Th2GeN2 in I4/mmm, compare: mixture; RPBE; volume in RPBE: 22.16 Å³ per atom; formation energy in RPBE: -1.153 eV per atom; largest moment on an atom in RPBE: 0.30 μB